Compound	Symmetry	Method	Remark	ΔHf [eV/atom]
trigonal TaMoN₂	P-3m1	PBE	doubtful: it includes the strain energy of another functional's geometry	-0.65
rhombohedral Sc₂Se₂Te	R3m	rev-vdW-DF2	-	-1.52